First-principles data

Mg2Bi (No. 187) was studied in SevenNet-l3i5 (machine-learned potential) (remark: doubtful: it relaxed to a cell whose proportions differ from the given one's by over 8%), where its volume equals 27 Å³/atom.
Within bond-order (force field), sphalerite zinc telluride (uniaxial strain ε = +1.6% along [001]) is found to have an energy relative to the unstrained cell of 0.911 meV/atom and a uniaxial stress, positive in tension of 0.676 GPa.
ordered ZnSe0.5Te0.5 (No. 160) (P = 3 GPa) was studied in DFT (PBEsol), where its lattice constant a equals 4.078 Å, its lattice constant c equals 19.98 Å, its density equals 5.839 g/cm³, its mean distance to the nearest neighbour equals 2.452 Å and its mean distance from the Zn site to its 4 nearest neighbours equals 2.500 Å.
MgSnO2 (No. 11) (shear strain of +2.4% between the [001] and [010] directions) was studied in HSE06@PBE, where its theoretical smallest direct gap equals 3.144 eV.
Within MACE-MPA-0 (machine-learned potential), Fe7Mo (No. 229) is found to have a bulk modulus of 192 GPa.
LiLaBi2 (No. 129) (uniaxial strain ε = -0.75% along [110]) was studied in DFT (PBE), where its volume equals 29 Å³/atom.
Within r2SCAN meta-GGA, a 2D form of ordered W0.5Mo0.5Te2 is found to have an ionization energy of 5.0 eV.
HfW3C2 (No. 194) was studied in PET-OMAD-S (machine-learned potential) (remark: doubtful: the cell is unstable against strain in DFT), where its shear modulus (Hill average) equals 38.99 GPa, its Young's modulus (Hill average) equals 110.8 GPa, its elastic constant C11 equals 276.7 GPa, its elastic constant C12 equals 222.4 GPa, its elastic constant C13 equals 189.0 GPa and its elastic constant C33 equals 362.3 GPa.